Computed values

compound & space group & method & remark & highest-frequency Γ mode without LO–TO splitting [cm^-1] \\
\hline
MgZnTe$_2$ & Pmn2$_1$ & GGA-PBEsol & without LO-TO splitting & 267 \\
PbVS$_3$ & P6$_3$/mmc & MACE-MPA-0 (machine-learned potential) & without LO-TO splitting & 345 \\